DFT results

compound & symmetry & case & theory & remark & result \\
\hline
orthorhombic ZnGeN$_{2}$(100) & - & ZnGeN$_{2}$ termination above ZnGeN$_{2}$ & DFT-r2SCAN & - & shift of the outer Ge atoms toward the vacuum, relative to the slab midplane -0.34 Å; shift of the outer Zn atoms toward the vacuum, relative to the slab midplane -0.19 Å \\
Ti$_{4}$ON$_{3}$ & Pm$\bar{3}$m, No. 221 & N/O site exchange, charge: 0 & DFT-r2SCAN & - & close anti-site pair energy -0.78 eV \\
ordered Hg$_{0.5}$Cd$_{0.5}$Se$_{0.5}$S$_{0.5}$ & R3m, No. 160 & Pm-for-Hg substitution & r²SCAN+rVV10 with HSE06 band edges & 4f levels left out & (0/+1) charge transition level above the VBM 0.69 eV; donor ionization energy (0/+1) 0.01 eV \\
OsCu$_{2}$Br$_{6}$ & R$\bar{3}$, No. 148 & - & r²SCAN+rVV10 & - & absolute value of the spin moment μ$_{S}$ at the Os site (SOC included) 0.87 μ_B \\